Q: What does r2SCAN give for Ta substituting for Fe in L12 Ni3Fe (Pm-3m) (1 in 8)?
A: The mean density of states in a window of roughly ±0.4 eV centred on EF is 0.592 states/eV per atom, the spin polarization near EF is -54.18 %, the net spin magnetic moment per cell is 37.76 μB and the max. atomic spin moment ms is 3.309 μB.

Q: What does r2SCAN give for a neutral missing La atom (V_La) in GaPdLa (P-6m2) (36 atoms per supercell)?
A: The mean density of states in a window of roughly ±0.4 eV centred on EF is 0.728 states/eV per atom.

Q: What does LDA give for W substituting for Mo in ZrMoSi (Pnma) (25% W)?
A: The mean density of states in a window of roughly ±0.4 eV centred on EF is 0.474 states/eV per atom.

Q: What does PBEsol give for Ga6Ir2ZrHf3 (R3m)?
A: The mean density of states in a window of roughly ±0.4 eV centred on EF is 0.620 states/eV per atom and the energy relative to the composition-weighted average of Hf2IrGa3 and Zr2IrGa3 in their R-3m forms is 0.289 meV atom⁻¹.